Calculated properties

- Sc2S3 (space group C2/m), +1% uniaxial strain along [010]: PBE a-axis lattice constant 6.397 Å, unit-cell edge length b 11.20 Å, unit-cell parameter c 6.374 Å, theoretical density 2.874 g/cm3, mean nearest-neighbor separation 2.562 Å, shortest S nearest-neighbour distance 2.555 Å; vs experiment: unstrained Sc2S3 (orthorhombic, Fddd): density 2.91 g/cm³ (298 K)